DFT results

RPA@r²SCAN gives CuAgHfP2 (space group Cm) a Cu2HfP2–Ag2HfP2 mixing energy (P-3m1 endmembers as reference) of 36.33 meV/atom.